Computed values

1. amorphous In-Ga-Zn-O (In:Ga:Zn = 4:2:3), O atom (bonded to 2 In and 2 Zn; 3.44 Å from the defect) at an O vacancy (charge 0; the missing O was bonded to 1 In, 1 Ga and 1 Zn; nearest metals In at 1.4 Å, Zn at 1.9 Å, Zn at 2.7 Å, Ga at 3.1 Å and In at 3.4 Å): HSE06 on r2SCAN geometries (remark: such values missed their lab check; a learned potential made the glass) quadrupole coupling C_Q of ¹⁷O 1.42 MHz
2. amorphous In-Ga-Zn-O (In:Ga:Zn = 3:1:2), O atom (bonded to 1 In and 3 Zn; 3.39 Å from the defect) at interstitial H (charge +1; as a hydroxyl; nearest metals In at 2.5 Å, Zn at 2.5 Å, Zn at 2.5 Å, Ga at 2.7 Å and Ga at 3.0 Å): HSE06 on r2SCAN geometries (remark: such values missed their lab check; a learned potential made the glass) quadrupole coupling C_Q of ¹⁷O 2.70 MHz
3. amorphous InGaZnO4 of low density (5.24 g/cm³), O atom (bonded to 1 In and 2 Ga at 1.82 to 2.29 Å), defect-free, quenched sample 3: r2SCAN with semicore states (remark: such values missed their lab check; a learned potential made the glass) quadrupole coupling C_Q of ¹⁷O 4.72 MHz
4. amorphous In-Ga-Zn-O (In:Ga:Zn = 4:1:1), O atom (bonded to 1 In and 2 Ga; 3.39 Å from the defect) at interstitial H (charge +1; as a hydroxyl; nearest metals Ga at 2.4 Å, In at 2.7 Å, In at 2.7 Å, Ga at 2.9 Å and Ga at 3.1 Å): r2SCAN (remark: such values missed their lab check; a learned potential made the glass) quadrupole coupling C_Q of ¹⁷O 4.52 MHz, field-gradient asymmetry η 0.71
5. amorphous In-Zn-O with In:Zn = 5:1, O atom (bonded to 3 In and 1 Zn at 2.05 to 2.28 Å), sample 1, generated by quenching, no defect introduced: r2SCAN (remark: such values missed their lab check; a learned potential made the glass) quadrupole coupling C_Q of ¹⁷O -2.98 MHz, field-gradient asymmetry η 0.57
6. amorphous In-Ga-Zn-O (In:Ga:Zn = 2:1:1), O atom (bonded to 3 In and 1 Zn; 2.94 Å from the defect) at an O vacancy holding one H (charge -1; as H on metal; the missing O was bonded to 3 In and 1 Zn; nearest metals In at 2.0 Å, In at 2.1 Å, Zn at 2.3 Å, In at 2.5 Å and Zn at 3.3 Å): HSE06 on r2SCAN geometries (remark: such values missed their lab check; a learned potential made the glass; it may ionize in a larger cell; metals trap two of the electrons, and in HSE06 such forms are almost never as stable as charge +1; includes a lasting rearrangement of the glass) quadrupole coupling C_Q of ¹⁷O -2.27 MHz
7. amorphous In-Ga-Zn-O (In:Ga:Zn = 1:2:1), O atom (bonded to 2 Ga and 1 Zn; 3.02 Å from the defect) at an O vacancy (charge 0; the missing O was bonded to 1 In, 2 Ga and 1 Zn; nearest metals In at 1.4 Å, Ga at 1.8 Å, Zn at 2.5 Å, Ga at 2.5 Å and Ga at 3.5 Å): LAK on r2SCAN geometries (remark: such values missed their lab check; a learned potential made the glass) quadrupole coupling C_Q of ¹⁷O 4.19 MHz
8. amorphous In-Ga-Zn oxide (In:Ga:Zn = 10:1:1), O atom (bonded to 4 In; to 3 In without the defect; 3.88 Å from the defect) at an O vacancy (charge +2; the missing O was bonded to 4 In; nearest metals In at 2.3 Å, In at 2.4 Å, In at 2.4 Å, In at 2.8 Å and In at 3.4 Å): LAK on r2SCAN geometries (remark: such values missed their lab check; a learned potential made the glass) quadrupole coupling C_Q of ¹⁷O 2.95 MHz
9. amorphous In-Ga-Zn-O (In:Ga:Zn = 2:3:1), O atom (bonded to 1 In and 3 Ga; 3.71 Å from the defect) at interstitial H (charge -1; as H on metal; nearest metals Zn at 1.6 Å, Ga at 2.6 Å, Ga at 2.7 Å, Ga at 3.1 Å and Ga at 3.1 Å): r2SCAN (remark: such values missed their lab check; a learned potential made the glass; usually not the lowest form at this charge; the sign means little, as η is near 1) quadrupole coupling C_Q of ¹⁷O 2.79 MHz, field-gradient asymmetry η 0.98
10. amorphous Ga-Zn-O with Ga:Zn = 5:1, O atom (bonded to 3 Ga; 2.78 Å from the defect) at interstitial H (charge -1; as H on metal; nearest metals Ga at 1.7 Å, Ga at 2.0 Å, Ga at 2.5 Å, Zn at 2.9 Å and Ga at 3.1 Å): r2SCAN (remark: such values missed their lab check; a learned potential made the glass; usually not the lowest form at this charge) quadrupole coupling C_Q of ¹⁷O 6.17 MHz, field-gradient asymmetry η 0.46
11. amorphous In-Ga-Zn-O (In:Ga:Zn = 2:2:1), O atom (bonded to 1 In and 2 Ga at 1.85 to 2.11 Å) (the higher in coupling of 2 such), sample 5, generated by quenching, no defect introduced: HSE06 on r2SCAN geometries (remark: such values missed their lab check; a learned potential made the glass) quadrupole coupling C_Q of ¹⁷O 6.34 MHz
12. amorphous In-Ga-Zn-O (In:Ga:Zn = 1:1:2), O atom (bonded to 1 In, 1 Ga and 2 Zn; to 1 Ga and 3 Zn without the defect; 3.12 Å from the defect) at an O vacancy holding one H (charge -1; as H on metal; the missing O was bonded to 2 In and 2 Zn; nearest metals Zn at 1.6 Å, In at 1.9 Å, Zn at 2.3 Å, In at 2.8 Å and Zn at 3.5 Å): LAK on r2SCAN geometries (remark: such values missed their lab check; a learned potential made the glass; metals trap two of the electrons, and in HSE06 such forms are almost never as stable as charge +1) quadrupole coupling C_Q of ¹⁷O 2.38 MHz
13. amorphous In-Ga-Zn-O (In:Ga:Zn = 1:3:6), O atom (bonded to 1 Ga and 2 Zn at 1.82 to 1.94 Å), sample 4, generated by quenching, no defect introduced: HSE06 on r2SCAN geometries (remark: such values missed their lab check; a learned potential made the glass) quadrupole coupling C_Q of ¹⁷O 4.81 MHz